DFT results

Compound & Symmetry & Theory & Result \\
\hline
Ba$_{3}$IrO$_{6}$Zn & C2/c & r2SCAN meta-GGA & mean on site force constant (Ba) 106 N/m; mean on site force constant (Zn) 108 N/m; mean on site force constant (Ir) 575 N/m; mean on site force constant (O) 139 N/m \\
hexagonal O$_{3}$Pr$_{2}$ & - & r2SCAN meta-GGA & mean on site force constant (Pr) 224 N/m; mean on site force constant (O) 140 N/m \\
BaBi$_{2}$Sr$_{2}$ & P$\bar{3}$m1 & r2SCAN+rVV10 & mean on site force constant (Ba) 41 N/m; mean on site force constant (Sr) 58 N/m; mean on site force constant (Bi) 60 N/m \\
Tb2NiMnO6 & P21/c & r2SCAN+U & mean on site force constant (Tb) 225 N/m; mean on site force constant (Ni) 222 N/m; mean on site force constant (Mn) 469 N/m; mean on site force constant (O) 198 N/m \\
PbSe3 & P21/m & r2SCAN+rVV10 & mean on site force constant (Pb) 68 N/m; mean on site force constant (Se) 111 N/m \\
WSeS & P-3m1 & r2SCAN+rVV10 & mean on site force constant (W) 407 N/m; mean on site force constant (Se) 214 N/m; mean on site force constant (S) 217 N/m \\
GaOSc$_{3}$ & Cmcm & r2SCAN meta-GGA & mean on site force constant (Sc) 135 N/m; mean on site force constant (Ga) 100 N/m; mean on site force constant (O) 125 N/m \\
TeO3 & P6322 & r2SCAN meta-GGA & mean on site force constant (Te) 646 N/m; mean on site force constant (O) 244 N/m \\
CaClCuO$_{3}$Sm & P4/nmm & r2SCAN meta-GGA & mean on site force constant (Ca) 87 N/m; mean on site force constant (Sm) 233 N/m; mean on site force constant (Cu) 226 N/m; mean on site force constant (O) 161 N/m; mean on site force constant (Cl) 54 N/m \\
Dy3FeGaS7 & P63 & r2SCAN meta-GGA & mean on site force constant (Dy) 116 N/m; mean on site force constant (Fe) 71 N/m; mean on site force constant (Ga) 201 N/m; mean on site force constant (S) 124 N/m \\
AlB2-type B$_{2}$Y & - & r2SCAN meta-GGA & mean on site force constant (Y) 201 N/m; mean on site force constant (B) 174 N/m \\
GeSbTe3 & R-3 & r2SCAN+rVV10 & mean on site force constant (Ge) 174 N/m; mean on site force constant (Sb) 69 N/m; mean on site force constant (Te) 78 N/m \\
AsMnO$_{8}$Y$_{2}$ & I$\bar{4}$m2 & r2SCAN+U & mean on site force constant (Y) 219 N/m; mean on site force constant (Mn) 693 N/m; mean on site force constant (As) 800 N/m; mean on site force constant (O) 252 N/m \\
MgZnSeS & P3m1 & r2SCAN meta-GGA & mean on site force constant (Mg) 120 N/m; mean on site force constant (Zn) 84 N/m; mean on site force constant (Se) 138 N/m; mean on site force constant (S) 119 N/m \\
Ce$_{2}$N$_{2}$Se & P$\bar{3}$m1 & r2SCAN meta-GGA & mean on site force constant (Ce) 216 N/m; mean on site force constant (N) 137 N/m; mean on site force constant (Se) 87 N/m \\
Cs$_{4}$O$_{4}$Zr & P2$_{1}$/c & r2SCAN+rVV10 & mean on site force constant (Cs) 43 N/m; mean on site force constant (Zr) 505 N/m; mean on site force constant (O) 131 N/m \\